Computed values

- monolayer Bi2Se3 on a polar monolayer of α-In2Se3, 1×1 on 1×1 cells, the polar layer strained to fit, as the polar layer's dipole switches from away from Bi2Se3 to toward it: HSE06 on r²SCAN+rVV10 geometries (remark: not checked against measurements) change in conduction band offset (Bi2Se3 CBM minus polar-layer CBM) -1.419 eV, mean electrostatic potential shift Δφ at the atoms of Bi2Se3 minus that at the atoms of the polar layer 1.269 V